Calculated properties

Calculations on V_Si near the interface of HfO₂-capped SiO₂ on Si(110) (4.4 Å into the Si from interface 4, the lower (110) face of Si against SiO2, at a site bonded to 4 Si) with HSE06 (remark: one site in one model; this method missed its lab check) yield a vertical transition level relative to the Si valence band maximum, q = -1 → -2 of 1.29 eV, an ionic relaxation energy in charge state -2 after a vertical transition from charge state -1 of 0.22 eV, a vertical transition level relative to the Si valence band maximum, q = -2 → -1 of 0.70 eV, an ionic relaxation energy in charge state -1 after a vertical transition from charge state -2 of 0.37 eV and a 1D configuration coordinate offset ΔQ, charge states -1/-2 of 5.2 amu^½ Å.
With HSE06, we obtain for near-interface V_O in a Hf₀.₅Zr₀.₅O₂/SiO₂/Si(001) heterostructure (0.2 Å into the Si from interface 4, the lower (001) face of Si against SiO2, at a site bonded to 2 Si) (remark: one site in one model; one charge is only metastable; this method missed its lab check) a vertical transition level relative to the Si valence band maximum, q = -2 → -1 of 0.82 eV, an ionic relaxation energy in charge state -1 after a vertical transition from charge state -2 of 0.48 eV and a 1D configuration coordinate offset ΔQ, charge states -1/-2 of 3.4 amu^½ Å.